gas-phase dissociation InCl2(NEtMe)⁺ → InCl2⁺ + NEtMe
functional: ωB97M-V//ωB97X-D3(BJ)
remark: not checked against measurements; the ion is at best metastable
energy change on dissociation at 0 K: 2.53 eV

loss of NH2 from gas-phase RuF2(NH2)⁺ to form RuF2⁺
functional: ωB97M-V//ωB97X-D3(BJ)
remark: not checked against measurements
energy change on dissociation at 0 K: 3.48 eV